Calculated properties

monolayer of MoS2, one impact of a neutral 50 eV Ar atom, incident at 75° from the normal, on a line that passes 1.18 Å from S at the top and 0.63 Å from S at the top, slab at 0 K, depths below the host's highest atom, negative above it
functional: r2SCAN molecular dynamics
remark: one trajectory, not a mean
depth of the projectile at t = 25.9 fs: -2.64 angstrom
depth of the projectile at t = 30.1 fs: -2.48 angstrom
depth of the projectile at t = 55.6 fs: -1.76 angstrom
depth of the projectile at t = 61.7 fs: -1.71 angstrom
depth of the projectile at t = 73.4 fs: -1.89 angstrom
depth of the projectile at t = 95.6 fs: -2.69 angstrom

clean W(110), one impact of a neutral 25 eV Kr atom, 0° off-normal, 0 K slab, initial line of flight 0.87 Å from W in the top layer and 0.84 Å from W at z = 2.1 Å, depth z positive into the slab from the outermost host atom
functional: r2SCAN molecular dynamics
remark: one trajectory, not a mean
depth of the projectile at t = 53.3 fs: -1.20 angstrom
depth of the projectile at t = 70.4 fs: -1.39 angstrom
depth of the projectile at t = 101.2 fs: -2.38 angstrom
depth of the projectile at t = 115.5 fs: -2.92 angstrom
depth of the projectile at t = 129.7 fs: -3.46 angstrom
depth of the projectile at t = 158.1 fs: -4.54 angstrom

amorphous Si3N4 with NH2 and NH (rearranged configuration), one impact of a neutral 5 eV Cl atom, incidence ⊥ surface, N 1.12 Å off the incident axis at depth 4.2 Å, Si 0.41 Å off it at depth 5.2 Å, slab T = 0 K, depth from the top host atom (+ below, − above)
functional: r2SCAN molecular dynamics
remark: one trajectory, not a mean; a learned potential made the glass
depth of the projectile at t = 1.3 fs: -1.06 angstrom
depth of the projectile at t = 13.3 fs: -0.40 angstrom
depth of the projectile at t = 25.3 fs: 0.26 angstrom
depth of the projectile at t = 37.3 fs: 0.92 angstrom
depth of the projectile at t = 49.3 fs: 1.57 angstrom
depth of the projectile at t = 61.3 fs: 2.20 angstrom

initially bare monoclinic HfO2(-111), after adding 10.7 HF per nm², one impact of a neutral 25 eV Ar atom, incidence ⊥ surface, H 1.26 Å off the incident axis at depth 0.3 Å, F 1.79 Å off it at depth 0.2 Å, slab T = 0 K, depth from the top host atom (+ below, − above)
functional: r2SCAN molecular dynamics
remark: one trajectory, not a mean
depth of the projectile at t = 35.8 fs: 0.88 angstrom
depth of the projectile at t = 44.8 fs: 1.32 angstrom
depth of the projectile at t = 84.7 fs: 0.97 angstrom
depth of the projectile at t = 118.7 fs: -0.19 angstrom
depth of the projectile at t = 134.4 fs: -0.75 angstrom
depth of the projectile at t = 166.2 fs: -1.89 angstrom

clean Ru(0001), one impact of a neutral 25 eV F atom, 0° off-normal, 0 K slab, initial line of flight 0.77 Å from Ru in the top layer and 1.30 Å from Ru at z = 2.0 Å, depth z positive into the slab from the outermost host atom
functional: r2SCAN molecular dynamics
remark: one trajectory, not a mean
depth of the projectile at t = 0.5 fs: -2.86 angstrom
depth of the projectile at t = 4.3 fs: -2.23 angstrom
depth of the projectile at t = 8 fs: -1.60 angstrom
depth of the projectile at t = 12.9 fs: -0.91 angstrom
depth of the projectile at t = 18.4 fs: -0.79 angstrom
depth of the projectile at t = 23.4 fs: -0.89 angstrom